First-principles data

Q: What does rev-vdW-DF2 give for the band of the torsion of OH bonded to Si (one mode per cell) at the reacting site before the step Hf-O-H* + SiMe3(NMe2) → Hf-O-SiMe3* + HNMe2 (earlier: HfCl4 binds at O-H and loses Cl as HCl, then H2O replaces the grafted group's Cl with OH, releasing HCl (three times)) on (101)-oriented alpha-cristobalite SiO₂ with 4.9 Q3 Si-OH surface sites per nm² (in-plane cell area of 1.6 nm²) (remark: not checked against measurements)?
A: The IIR per cell (E ⊥ surface) is 22 km/mol.

Task: estimate the r²SCAN+rVV10 result for the band of the Ti-Cl stretch of Cl bonded to Ti (mixed with the Ti-O stretch of OH bonded to Ga and Ti; the higher in wavenumber of 2 such; one mode per cell) at the reacting site after the step O-H* + TiCl4 → O-TiCl3* + HCl on amorphous InGaZnO₄ surface model (OH coverage = 6.9 nm⁻²) (in-plane cell area of 1.2 nm²) (remark: not checked against measurements; one small patch, and a learned potential made the glass; the product may have lower forms).
Answer: IIR per cell (E ⊥ surface) 16 km/mol

Q: What does GGA-PBEsol give for the band of the rock of CH3 bonded to Si (mixed with the antisymmetric Si-C stretch of CH3 bonded to Si; the 2nd highest in wavenumber of 3 such; 2 modes per cell) at the reacting site after the step N-H* + SiMe3(NMe2) → N-SiMe3* + HNMe2 on β-Si3N4(10-10) with 4.5 NH2 and 4.5 NH per nm² (1.3 nm² cell) (remark: not checked against measurements; the product may have lower forms)?
A: The IIR per cell (E ⊥ surface) is 4.3 km/mol.

Task: estimate the GGA-PBEsol result for the band of the rock of CH3 bonded to C (mixed with the wag of CH2 bonded to C and Zn; the 2nd highest in wavenumber of 4 such; 2 modes per cell) at the reacting site after the step ZnEt2 → ZnEt* + Et* on p(2×2)-O on Ru(0001) at a quarter monolayer in hcp hollows (in-plane cell area of 1.0 nm²) (remark: not checked against measurements; the product may have lower forms).
Answer: IIR per cell (E ⊥ surface) 29 km/mol

Task: estimate the GGA-PBEsol result for the band of the bend of OH bonded to two Zr (mixed with the antisymmetric Zr-O stretch of OH bonded to two Zr; the 4th highest in wavenumber of 4 such; one mode per cell) at the reacting site after the step O-H* + HfCl4 → O-HfCl3* + HCl on OH-terminated monoclinic ZrO₂(001) (7.5 bridging OH nm⁻²) (in-plane cell area of 1.1 nm²) (remark: not checked against measurements; the product may have lower forms; less sure, as it couples to atoms that were held; rough, from few k-points).
Answer: IR intensity per cell summed over both in-plane directions 140 km/mol

Q: What does rev-vdW-DF2 give for the band of the symmetric Mo-F stretch of F bonded to three Mo (one mode per cell) at the reacting site before the step F* + SiF3* → SiF4 (earlier: SiF4 dissociates at its bond to F) on pristine Mo(110) (in-plane cell area of 1.1 nm²) (remark: not checked against measurements)?
A: The IIR per cell (E ⊥ surface) is 0.2 km/mol.

Task: estimate the r²SCAN+rVV10 result for the band of the umbrella of CH3 bonded to N (3 modes per cell) at the reacting site after the step N-H* + Hf(NEtMe)4 → N-Hf(NEtMe)3* + HNEtMe on Si(100)-(2×1), with one NH2 and one H on each dimer, and every NH2 on the same side of the row (1.2 nm² cell) (remark: not checked against measurements; the product may have lower forms).
Answer: IIR per cell (E ⊥ surface) 1.0 km/mol

Task: estimate the GGA-PBEsol result for the band of the scissor of CH2 bonded to Al and C (2 modes per cell) at the reacting site after the step O-H* + AlEt3 → O-AlEt2* + C2H6 on hydroxylated m-HfO₂(1̄11) surface (OH coverage: 2.3 nm⁻² terminal, 2.3 nm⁻² bridging) (in-plane cell area of 1.3 nm²) (remark: not checked against measurements; the product may have lower forms).
Answer: IIR per cell (E ⊥ surface) 6.0 km/mol

Q: What does GGA-PBEsol give for the band of the bend of OH bonded to Al (mixed with the antisymmetric Al-O stretch of OH bonded to three Al; the lower in wavenumber of 2 such; one mode per cell) at the reacting site before the step O-H* + HfCl4 → O-HfCl3* + HCl on amorphous Al₂O₃ surface model (OH coverage = 7.2 nm⁻²) (in-plane cell area of 1.1 nm²) (remark: not checked against measurements; one small patch, and a learned potential made the glass; other bonds also changed, which the equation doesn't show; less sure, as it couples to atoms that were held; rough, from few k-points)?
A: The IR intensity per cell summed over both in-plane directions is 68 km/mol.

Q: What does r²SCAN+rVV10 give for the band of the umbrella of CH3 bonded to N (mixed with the antisymmetric deformation of CH3 bonded to N; 2 modes per cell) at the reacting site after the step SiMe3(NMe2) → SiMe3* + NMe2* on clean hexagonal La₂O₃(0001) (in-plane cell area of 1.2 nm²) (remark: not checked against measurements; the product may have lower forms)?
A: The IIR per cell (E ⊥ surface) is 0.6 km/mol.

Q: What does rev-vdW-DF2 give for the band of the C-H stretch of CH bonded to two C (2 modes per cell) at the reacting site after the step aniline → NHPh* + H* (aniline dissociates at a bond to H) on bare Co(0001) (0.8 nm² cell) (remark: not checked against measurements; the product may have lower forms)?
A: The IIR per cell (E ⊥ surface) is 0.0 km/mol.

Task: estimate the GGA-PBEsol result for the band of the antisymmetric Rh-O stretch of O bonded to C and three Rh (mixed with the skeletal bend at Rh bonded to O and 9 Rh; 2 modes per cell) at the reacting site before the step OMe* → O* + CH3* (earlier: OMe is adsorbed alone) on pristine Rh(111) (in-plane cell area of 1.0 nm²) (remark: not checked against measurements).
Answer: IIR per cell (E ⊥ surface) 0.0 km/mol